{"formula": "Sc4Ag2CuAl", "sg": "R-3m, no. 166", "case": "point defect Au_Ag, 1/8 substitution", "xc": "MACE-MPA-0 (machine-learned potential)", "substitution energy [eV]": -1.05}
{"formula": "Hg2AlIn7Sb8Te2", "sg": "Pm", "xc": "N12", "energy of mixing from HgIn4Sb4Te and HgAl4Sb4Te in the R3m structure [meV/atom]": 5.541}